At the DFT-r2SCAN level, Cl trapped at a vacancy of Al in Ta$_2$AlC (P6$_3$/mmc) (Cl next to 3 Ta) shows an energy quantum of the softest of the three localised chlorine vibrations with the host held fixed of 35 meV, an intermediate ħω of the three localized Cl modes in a rigid host lattice of 35 meV and a highest Cl vibrational frequency ħω in the rigid-lattice approximation of 40 meV.
At the DFT-r2SCAN level, Cl trapped at a vacancy in Au (Fm-3m) (Cl next to 12 Au) shows an energy quantum of the softest of the three localised chlorine vibrations with the host held fixed of 17 meV, an intermediate ħω of the three localized Cl modes in a rigid host lattice of 17 meV and a highest Cl vibrational frequency ħω in the rigid-lattice approximation of 17 meV.